{"formula": "K2AgAs", "sg": "No. 63", "xc": "r2SCAN+rVV10", "shear modulus [GPa]": 13, "Young's modulus [GPa]": 33}
{"formula": "TaFeB3", "sg": "Cmcm", "xc": "r²SCAN", "shear modulus [GPa]": 213, "Young's modulus [GPa]": 505}
{"formula": "Ag6Mo2O7ClF3", "sg": "No. 156", "xc": "r²SCAN", "shear modulus [GPa]": 9, "Young's modulus [GPa]": 25}
{"formula": "TaPt", "sg": "No. 51", "xc": "PBE", "shear modulus [GPa]": 102.5, "Young's modulus [GPa]": 270}